Calculated properties

[an optimally tuned hybrid (PBE-based)] CsTeO3F in P21/c: tuned share of exact exchange at short range = 28.1 %, spread of the Wannier function that it's tuned on = 0.94 Å²
[rev-vdW-DF2] PdPt2RhSe4I2F2 in Pm: volume = 22.5 Å³/atom
[r2SCAN+rVV10] ZnBe3Se4 in Cm: volume = 18.3 Å³/atom
[r²SCAN] Na8Ca in I4/mmm, (110) surface: work function = 2.80 eV
[r2SCAN+rVV10] LiTlZn2O4 in Pmn21: bulk modulus = 101 GPa
[r2SCAN+rVV10] BeTh4Zr2Cl12 in P-1, V_Cl^{×} center: change of the net moment by a vacancy = 1 μB
[r2SCANh] Ag3AuIn2(SO4)6 in P-1: theoretical least direct gap = 1.49 eV, density = 4.51 g/cm³, energy above competing phases = 22 meV/atom
[r2SCAN+rVV10] Ni4Ga3Sb in Im-3m: theoretical band gap = 0.00 eV